Calculated properties

At the LDA level, a bilayer of WSSe (S-W-Se from the bottom) on WSSe (Se-W-S from the bottom) sliding from AbA BcB to AbA CaC stacking (at +4% biaxial strain, sites lettered from the bottom, anions in capitals) (remark: the same calculation in r2SCAN+rVV10 missed its lab check) shows a Frenkel–Kontorova width of a shear-type domain wall of 3.31 nm.

According to r²SCAN+rVV10, a parallel-stacked WSi2N4 bilayer on the sliding path from AbBcBbA BcCaCcB to AbBcBbA CaAbAaC stacking (compressed along the stacking direction at 2 GPa, stacking written bottom first, anions in caps) (remark: this method missed its lab check) has a Frenkel–Kontorova width of a shear-type domain wall of 5.90 nm.

At the rev-vdW-DF2 level, R-type (parallel) bilayer GaSe sliding from the AbbA BccB state to the AbbA CaaC state (compressed along the stacking direction at 8 GPa, stacking written bottom first, anions in caps) (remark: the same calculation in r2SCAN+rVV10 missed its lab check; sensitive to the choice of valence shells) shows a Frenkel–Kontorova width of a shear-type domain wall of 1.75 nm.

At the rev-vdW-DF2 level, a 0°-aligned H-WTe2 bilayer undergoing interlayer slip from AbA BcB to AbA CaC (stacking notation starts at the bottom, capitals mark anions) (remark: the same calculation in r2SCAN+rVV10 missed its lab check; sensitive to the choice of valence shells) shows a Frenkel–Kontorova width of a shear-type domain wall of 3.58 nm.

At the optB86b-vdW level, a parallel bilayer of GaSe-type InS sliding from AbbA BccB to AbbA CaaC stacking (sites lettered from the bottom, anions in capitals) (remark: the same calculation in r2SCAN+rVV10 missed its lab check) shows a Frenkel–Kontorova width of a shear-type domain wall of 3.29 nm.